Calculated properties

DFT-PBEsol run on Li2MgSn (Fm-3m) finished: electron-phonon resistivity at 300 K = 17.6 micro-ohm cm
DFT-r2SCAN run on Sc3ZrN4 (Pm-3m) finished: electron-phonon resistivity at 300 K = 11.8 micro-ohm cm